{"formula": "MgNbNi2", "sg": "Fm-3m", "xc": "PET-OMat-S (machine-learned potential)", "enthalpy of formation [eV atom⁻¹]": -0.14}
{"formula": "Ge2Bi2S5", "sg": "P-3m1", "case": "under biaxial strain of -1.2% in the (0001) plane", "xc": "HSE", "calculated energy gap [eV]": 1.05}